According to EAM (force field), tetragonal Pd$_6$PtCo$_7$ [P4/mmm, no. 123] has an average volume per atom of 13 Å³ per atom.
According to DFT-PBE, rhombohedral Cr$_2$Ti$_2$ZrN$_5$ [R3m, no. 160] (+3% uniaxial strain along [0001]) has an average volume per atom of 10 Å³ per atom.
At the DFT (LDA) level, tetragonal SrSe$_2$ [I4/mmm, no. 139] shows an average volume per atom of 27 Å³ per atom.
According to DFT-PBEsol, NiAs-type BiNi (-2% uniaxial strain along [0001]) has an average volume per atom of 19 Å³ per atom.
According to DFT-PBE, rhombohedral AlGaSc$_2$O$_6$ [R3, no. 146] has an average volume per atom of 11 Å³ per atom.
At the GFN1-xTB (tight binding) level, orthorhombic AlGa$_3$P$_2$As$_2$ [Amm2, no. 38] shows an average volume per atom of 23 Å³ per atom.
At the DFT-PBEsol level, monoclinic Cu$_2$NI [C2, no. 5] shows an average volume per atom of 19 Å³ per atom.
According to DFT-r2SCAN, monoclinic SnZnO$_2$ [Pm, no. 6] has an average volume per atom of 15 Å³ per atom.
At the MACE-MPA-0 (machine-learned potential) level, orthorhombic Ti$_2$HfSr$_3$O$_9$ [Cmmm, no. 65] (+1% biaxial strain in the (001) plane) shows an average volume per atom of 13 Å³ per atom.
According to GFN1-xTB (tight binding), hexagonal MoSSe [P$\bar{6}$m2, no. 187] (remark: doubtful: it relaxed to a cell whose proportions differ from the given one's by over 8%) has an average volume per atom of 19 Å³ per atom.
At the DFT-PBE level, Zn2SSe [P3m1] shows an average volume per atom of 22 Å³ per atom.
According to PET-OMAD-S+D3(BJ) (machine-learned potential), trigonal W$_2$S$_3$Se [P3m1, no. 156] (+1% uniaxial strain along [11-20]) has an average volume per atom of 17 Å³ per atom.
According to PET-OMAD-S (machine-learned potential), rhombohedral Al$_5$In$_2$ [R$\bar{3}$m, no. 166] (+1.2% uniaxial strain along [11-20]) has an average volume per atom of 19 Å³ per atom.
At the PET-OMAD-S (machine-learned potential) level, tetragonal W$_2$TeO$_9$ [P4/mmm, no. 123] shows an average volume per atom of 14 Å³ per atom.
At the DFT-r2SCAN level, tetragonal Y$_2$LuScO$_6$ [I$\bar{4}$2m, no. 121] shows an average volume per atom of 14 Å³ per atom.
According to PET-OMat-S (machine-learned potential), tetragonal FeLi$_2$Te$_2$ [P$\bar{4}$m2, no. 115] (remark: not the ground state) has an average volume per atom of 26 Å³ per atom.